Computed values

IrFeO₄ (I4₁md)
functional: r2SCAN+U
K/μ: 2.53
longitudinal elastic wave velocity (vl): 6.49 km/s
sound velocity vT (shear mode): 3.30 km/s
mean sound speed: 3.70 km/s
characteristic Debye temperature Θ: 502 K
κL,min: 1.5 W m-1 K-1